Calculated properties

r2SCAN predicts that the (110) surface of tetragonal Ca₃BN₃ (space group P4/mmm) has an ionization energy of 2.76 eV.
r2SCAN predicts that the (10-11) surface of trigonal CaAs₂O₆ (space group P-31m) has an ionization energy of 7.39 eV.
r²SCAN+U gives the (20-1) surface of SrSCl (space group C2/m) an ionization energy of 5.61 eV.
r²SCAN+rVV10 predicts that the (001) surface of orthorhombic K₂Ni₃Se₄ (space group Fddd) (no spin) has an ionization energy of 3.22 eV.
r2SCAN gives the (100) surface of orthorhombic ZnSiN₂ (space group Pna2₁) an ionization energy of 5.64 eV.
r2SCAN predicts that the (001) surface of monoclinic Ba₂Ru₃O₁₀ (space group C2/m) has an ionization energy of 5.20 eV.
r²SCAN+U predicts that the (11-20) surface of hexagonal Zn₂Ge₃O₈ (space group P6₃mc) has an ionization energy of 7.31 eV.
r2SCAN gives the (100) surface of monoclinic LiP (space group P2₁/c) an ionization energy of 3.70 eV.
r²SCAN+rVV10 predicts that the (100) surface of pyrite-type ZnSe2 (space group Pa-3) has an ionization energy of 5.18 eV.
r²SCAN+rVV10 predicts that the (110) surface of β-Li₃PO₄ has an ionization energy of 6.14 eV.
r2SCAN predicts that the (100) surface of MgHg2O3 (space group Cmc21) has an ionization energy of 5.70 eV.
r²SCAN+rVV10 predicts that the (110) surface of AgMg2InS4 (space group Pmn21) has an ionization energy of 6.14 eV.